HSE06 predicts that Li3O4V [P2/c] (-1% axial strain in the [010] direction) has a cell parameter a of 5.015 Å, a lattice parameter b of 5.754 Å, a lattice parameter c of 4.894 Å, a calculated density of 3.380 g cm⁻³, an average nearest-neighbor distance of 1.856 Å and a minimum first-shell distance around V of 1.717 Å.